Simulation summary

With SevenNet-l3i5 (machine-learned potential), we obtain for ordered Ca2NCl0.5I0.5 in R-3m ((11-20) plane strained biaxially by +1.2%) (remark: without LO-TO splitting) a highest optical phonon frequency at Γ of 398 cm⁻¹.
Calculations on magnesium copper indium sulfide (MgCu2In2S5) in Cm ((010) plane strained biaxially by +4.5%) with PET-OMAD-S+D3(BJ) (machine-learned potential) yield a wavenumber of the lowest-lying optical phonon at the Brillouin zone centre (negative if imaginary) of 46.74 cm⁻¹.
With MACE-MPA-0 (machine-learned potential), we obtain for ordered GaSb0.75As0.25 in Cm a cell volume per atom of 28 A^3/atom.
With r2SCAN, we obtain for cobalt telluride (CoTe5) in P2/m (remark: doubtful) a cell volume per atom of 30 A^3/atom.
Calculations on ordered Sn0.5Ge0.5S0.5Se0.5 in Pmmn (at p = 1.5 GPa) with PBEsol yield a cell volume per atom of 22 A^3/atom.
With Stillinger-Weber (force field), we obtain for ordered Hg0.25Zn0.75S0.75Te0.25 in P3m1 a cell volume per atom of 23 A^3/atom.
With HSE06, we obtain for cadmium tin selenide (CdSn3Se4) in P4/mmm a DOS within ~0.2 eV of EF of 0.046 states/eV per atom, a GH of 29.00 GPa, a Young's modulus E in the Hill approximation of 73.68 GPa, a second-order elastic constant C11 of 89.26 GPa, a second-order elastic constant C12 of 49.46 GPa and a second-order elastic constant C13 of 18.93 GPa.
With SevenNet-0 (machine-learned potential), we obtain for Heusler MnNi2Sb in Fm-3m a formation energy of -0.1 eV per atom.
With r2SCAN+D3(BJ), we obtain for S2 Se4 Ti3 in P3m1 (keeping the Zr3S2Se4 lattice) an avg. NN distance rNN of 2.552 Å and a mean Ti-site bond distance (CN = 6) of 2.569 Å.
Calculations on NaNdSe2 in R-3m with r2SCAN yield a formation energy of -2.0 eV per atom.
With r2SCAN, we obtain for magnesium beryllium oxide (Mg3BeO4) in Cm a cell volume per atom of 10 A^3/atom.
With rVV10, we obtain for cobalt bromide (CoBr3) in C2/m (keeping the IrBr3 lattice) (remark: without LO-TO splitting) a highest optical phonon frequency at Γ of 263 cm⁻¹.